| Formula | Symmetry | Theory | Remark | Hole effective mass (harmonic mean over directions) [m0] | ν_H |
|---|---|---|---|---|---|
| GaLuF6 | R-3 | r2SCAN | doubtful: two programs disagree under PBEsol | 6.985 | 0.002 |